Q: What does r2SCAN + T-matrix and Boltzmann transport give for the point defect Co_i in 4H-SiC (space group P63mc, no. 186) (4H polytype, charge +1, 2 unpaired electrons, no free-carrier scattering, averaged over directions) (remark: this method missed its lab check on dopants that give free carriers; the defect's scattering is probably a little low; leaves out scattering by the defect's spin or reorientation)?
A: The defect density required to reduce the lattice thermal conductivity by 10% at 300 K is 3.5e+18 cm^-3 and the defect density required to reduce the lattice thermal conductivity by 50% at 300 K is 7.2e+19 cm^-3.